Computed values

Calculations on ZnIr2B2 (101) in I4/mmm (slab thickness = 5.8 Å) with LAK (remark: doubtful: it includes the strain energy of another functional's geometry) yield an E_surf of 1.8 J/m2.
Calculations on a sheet of La2GeBr2 in R-3m (3 layers) with rev-vdW-DF2 yield an E_vac − E_CBM of 4.5 eV.
With DFT-PBE, we obtain for Zn2MgHgS2Se2 in P1 a hole conductivity effective mass (directional harmonic mean) of 0.284 mₑ and an alloy formation enthalpy from the Cm parent compounds HgZn3S2Se2 and HgMg3S2Se2 of 10.85 meV atom⁻¹.
With HSE06@PBE, we obtain for RbKH2In2B2P4O18 in P1 a calculated Eg of 5.9 eV.